Simulation summary

compound	system	functional	remark	result
amorphous oxide with a metal composition of In:Ga:Zn = 2:1:1	In atom (bonded to 6 O at 2.08 to 2.47 Å), defect-free, melt-quenched sample 3	r²SCAN with semicore states	such values missed their lab check, which had only other elements; a learned potential made the glass; the sign means little, as η is near 1	quadrupole coupling C_Q of ¹¹⁵In -245 MHz
amorphous In-Ga oxide (In:Ga = 3:1)	In atom (bonded to 5 O; 3.90 Å from the defect) at an O vacancy holding two H (charge 0; as two H on metals; the missing O was bonded to 1 In and 2 Ga; nearest metals Ga at 1.8 Å, In at 2.2 Å, Ga at 2.5 Å, Ga at 2.9 Å and Ga at 3.5 Å)	HSE06 on r²SCAN geometries	such values missed their lab check, which had only other elements; a learned potential made the glass	quadrupole coupling C_Q of ¹¹⁵In 278 MHz
amorphous InGaZnO4	In atom (bonded to 6 O; 3.86 Å from the defect) at an O vacancy holding two H (charge 0; as two H on metals; the missing O was bonded to 2 Ga and 1 Zn; nearest metals Ga at 1.7 Å, Ga at 1.9 Å, Zn at 2.0 Å, Zn at 3.8 Å and In at 3.9 Å)	r²SCAN	such values missed their lab check, which had only other elements; a learned potential made the glass; the sign means little, as η is near 1	quadrupole coupling C_Q of ¹¹⁵In -217 MHz; field-gradient asymmetry η 0.93
amorphous InGaO_x (In/Ga = 1/1)	In atom (bonded to 6 O at 2.07 to 2.57 Å), defect-free, melt-quenched sample 2	LAK on r²SCAN geometries	such values missed their lab check, which had only other elements; a learned potential made the glass; the sign means little, as η is near 1	quadrupole coupling C_Q of ¹¹⁵In -219 MHz
amorphous oxide with a metal composition of In:Ga:Zn = 3:1:2	In atom (with a share of the trapped electrons; neighbours O at 2.16, 2.23, 2.24, 2.31 and 2.34 Å; nearest metal In at 2.96 Å; 2.6 Å from the defect) at interstitial H (charge -1; as a hydroxyl; nearest metals Zn at 2.4 Å, Zn at 2.4 Å, In at 2.6 Å, In at 2.7 Å and In at 2.9 Å)	r²SCAN	such values missed their lab check, which had only other elements; a learned potential made the glass; the structure isn't a minimum in HSE06; it may ionize in a larger cell; metals trap two of the electrons, and in HSE06 such forms are almost never as stable as charge +1; includes a lasting rearrangement of the glass	quadrupole coupling C_Q of ¹¹⁵In -93 MHz; field-gradient asymmetry η 0.78
amorphous oxide with a metal composition of In:Ga:Zn = 4:1:1	In atom (bonded to 6 O; to 5 O without the defect; 2.73 Å from the defect) at an O vacancy holding two H (charge +2; as one H on metal and a hydroxyl; the missing O was bonded to 4 In; nearest metals In at 2.1 Å, In at 2.2 Å, In at 2.3 Å, In at 2.7 Å and In at 3.6 Å)	HSE06 on r²SCAN geometries	such values missed their lab check, which had only other elements; a learned potential made the glass; includes a lasting rearrangement of the glass	quadrupole coupling C_Q of ¹¹⁵In 349 MHz
amorphous oxide with a metal composition of In:Ga:Zn = 2:2:1	In atom (bonded to 5 O and 1 H; to 5 O without the defect; 2.02 Å from the defect) at interstitial H (charge -1; as H on metal; nearest metals Ga at 1.8 Å, In at 2.0 Å, In at 2.7 Å, In at 3.0 Å and Ga at 3.0 Å)	r²SCAN	such values missed their lab check, which had only other elements; a learned potential made the glass; usually not the lowest form at this charge	quadrupole coupling C_Q of ¹¹⁵In 229 MHz; field-gradient asymmetry η 0.81
amorphous oxide with a metal composition of In:Ga:Zn = 5:1:3	In atom (bonded to 5 O at 2.11 to 2.29 Å), defect-free, melt-quenched sample 4	r²SCAN with semicore states	such values missed their lab check, which had only other elements; a learned potential made the glass	quadrupole coupling C_Q of ¹¹⁵In -181 MHz